r2SCAN+rVV10 gives PdSnSe4 (P21/c) a minimum pair distance r_min around Pd sites of 2.490 Å.